Calculated properties

Crystal  Space group  Method  Remark  Top optical phonon [cm⁻¹]
HfZrRuRh  F-43m  DFT-PBEsol  without LO-TO splitting  199
ordered Sn1.5Ge2.5C  Imm2  PET-OMAD-S (machine-learned potential)  without LO-TO splitting  499
VCu2  I4/mmm  DFT-PBEsol  without LO-TO splitting  257
PtCuAl  P-3m1  DFT-PBEsol  without LO-TO splitting  311
Y2Cu2Ga  Cmmm  SevenNet-l3i5 (machine-learned potential)  without LO-TO splitting  185
La2Ir2Pt2P3  I-4m2  PET-MAD-S 1.6 (machine-learned potential)  without LO-TO splitting  374
ScFeCo2Sb2  Pmn21  MACE-MPA-0 (machine-learned potential)  without LO-TO splitting  233
Zr6AlAs2  P-62m  DFT-PBEsol  without LO-TO splitting  421
CaMgCu2P2  P-3m1  DFT-PBEsol  without LO-TO splitting  319
La2RuCo3  P63/mmc  DFT (r2SCAN)  without LO-TO splitting  205
MnNi2Cu  I4/mmm  DFT-PBEsol  without LO-TO splitting  281
Sc4IrCo2  R-3m  PET-OMat-S (machine-learned potential)  without LO-TO splitting  266
Sc4BBi2  I4/mmm  SevenNet-l3i5 (machine-learned potential)  without LO-TO splitting  592
CrIr3  Pmmn  DFT-PBEsol  without LO-TO splitting  268
Ti5C4O  Immm  DFT-PBEsol  without LO-TO splitting  677
Co4NiCu2  R3m  EAM (force field)  without LO-TO splitting  307